Simulation summary

* ScZn3B [#221]: PET-MAD-S 1.6 (machine-learned potential) longitudinal acoustic velocity (polycrystalline average) 4.184 km/s, shear sound speed (polycrystalline) 1.118 km/s, elastic-constant Debye temperature T_D 155.7 K
* hcp Ag [P63/mmc], started as hcp: PBEsol longitudinal acoustic velocity (polycrystalline average) 3.936 km/s, shear sound speed (polycrystalline) 1.827 km/s, elastic-constant Debye temperature T_D 239.9 K [lab value: Ag (Fm-3m): longitudinal speed of sound 3.6 km/s (approximate), transverse speed of sound 1.61 km/s (isotropic); Ag (phase not stated): Debye temperature 225 K (low temperature limit)]
* Lu2Sn2O7 [Fd-3m]: MACE-MPA-0 (machine-learned potential) longitudinal acoustic velocity (polycrystalline average) 6.434 km/s, shear sound speed (polycrystalline) 3.562 km/s, elastic-constant Debye temperature T_D 508.6 K
* LiMgPdSn [#216]: MACE-MPA-0 (machine-learned potential) longitudinal acoustic velocity (polycrystalline average) 4.328 km/s, shear sound speed (polycrystalline) 2.313 km/s, elastic-constant Debye temperature T_D 297.8 K